With PBEsol, we obtain for a 2D slab of TiZrSe4 an a-axis length of 3.608 Å, a unit-cell parameter b of 6.254 Å, an average distance from each atom to its closest neighbor of 2.575 Å, a thickness excluding van der Waals radii of 3.182 Å, a minimum first-shell distance around Ti of 2.559 Å and a longest Ti–neighbour distance in the first coordination sphere of 2.560 Å.
Calculations on monoclinic PtSnS4 (C2/m) (under biaxial strain of +1% in the (100) plane) with LDA yield an E(ε) − E(0) of 2.068 meV atom⁻¹ and an avg. in-plane stress (+ = tension) of 1.670 GPa.
Calculations on tetragonal TaVC2 (P4/mmm) with optB88-vdW yield an average DOS within approximately ±0.2 eV of the Fermi level of 0.516 states/eV per atom, a mean Fermi speed of 5.080 10⁵ m/s, a G_VRH of 216.1 GPa, an aggregate Young's modulus Y (VRH) of 525.4 GPa, a second-order elastic constant C11 of 596.5 GPa and a second-order elastic constant C12 of 209.8 GPa.
With PBEsol, we obtain for tetragonal Hf2Sr2O5Te (I422) an electron effective mass m* of 0.73 m0.